## C$_6$H$_9$KO$_8$ in #4
r2SCAN+rVV10 shifted to the HSE06 gap results
onset of direct absorption at 1 per μm: 6.73 eV
calculated onset above band gap: 0.42 eV
onset of direct absorption at 10 per μm: 7.64 eV
direct absorption at 589 nm: 0.00 per μm
efficiency of an ideal solar cell 0.5 μm thick by direct absorption: 0.0 %

## Bi$_2$O$_2$(SO$_3$) in #1
r2SCAN shifted to the HSE06 gap results
onset of direct absorption at 1 per μm: 3.82 eV
calculated onset above band gap: 0.61 eV
onset of direct absorption at 10 per μm: 4.36 eV
direct absorption at 589 nm: 0.00 per μm
efficiency of an ideal solar cell 0.5 μm thick by direct absorption: 0.2 %

## C9H9N3O5 in P21
r2SCAN+rVV10 shifted to the HSE06 gap results
onset of direct absorption at 1 per μm: 3.24 eV
calculated onset above band gap: 0.02 eV
onset of direct absorption at 10 per μm: 3.30 eV
direct absorption at 589 nm: 0.00 per μm
efficiency of an ideal solar cell 0.5 μm thick by direct absorption: 2.6 %

## ammonium heptafluoroprotactinate in #14
r2SCAN shifted to the HSE06 gap + SOC results
onset of direct absorption at 1 per μm: 5.98 eV
calculated onset above band gap: 0.01 eV
onset of direct absorption at 10 per μm: 6.32 eV
direct absorption at 589 nm: 0.00 per μm
efficiency of an ideal solar cell 0.5 μm thick by direct absorption: 0.0 %

## Tl2SrSnCl6 in R3
r2SCAN+rVV10 shifted to the HSE06 gap results
onset of direct absorption at 1 per μm: 4.11 eV
calculated onset above band gap: 0.11 eV
onset of direct absorption at 10 per μm: 4.49 eV
direct absorption at 589 nm: 0.00 per μm
efficiency of an ideal solar cell 0.5 μm thick by direct absorption: 0.0 %

## ReH$_7$C$_2$O$_5$ in #2
r2SCAN+rVV10 shifted to the HSE06 gap results
onset of direct absorption at 1 per μm: 4.83 eV
calculated onset above band gap: 0.07 eV
onset of direct absorption at 10 per μm: 4.87 eV
direct absorption at 589 nm: 0.00 per μm
efficiency of an ideal solar cell 0.5 μm thick by direct absorption: 0.0 %

## C$_{17}$H$_{17}$N$_3$O$_2$ in #7
r2SCAN+rVV10 shifted to the HSE06 gap results
onset of direct absorption at 1 per μm: 3.15 eV
calculated onset above band gap: 0.04 eV
onset of direct absorption at 10 per μm: 3.45 eV
direct absorption at 589 nm: 0.00 per μm
efficiency of an ideal solar cell 0.5 μm thick by direct absorption: 3.0 %

## K$_3$NaCe$_2$O$_6$ in #12
r2SCAN shifted to the HSE06 gap results
onset of direct absorption at 1 per μm: 4.56 eV
calculated onset above band gap: 0.22 eV
onset of direct absorption at 10 per μm: 4.73 eV
direct absorption at 589 nm: 0.00 per μm
efficiency of an ideal solar cell 0.5 μm thick by direct absorption: 0.0 %